{"compound": "O vacancy near the interface of orthorhombic HfO2(100) on amorphous Al2O3", "system": "site bonded to 1 Al and 2 Hf, 0.1 Å on the orthorhombic HfO2 side of interface 2", "method": "HSE06", "remark": "one site in one model; shallow levels aren't counted; includes a wider rearrangement of the stack", "q_stable at EF = E_VBM of orthorhombic HfO2 [e]": 2, "stable charge state with the Fermi level at the CBM of orthorhombic HfO2 [e]": -2}
{"compound": "O vacancy near the interface of orthorhombic HfO2(100) on amorphous SiO2", "system": "depth 3.0 Å in o-HfO2 (from interface 1), 4-fold Hf-coordinated site", "method": "r2SCAN", "remark": "one site in one model; shallow levels aren't counted", "q_stable at EF = E_VBM of orthorhombic HfO2 [e]": 2, "stable charge state with the Fermi level at the CBM of orthorhombic HfO2 [e]": -2}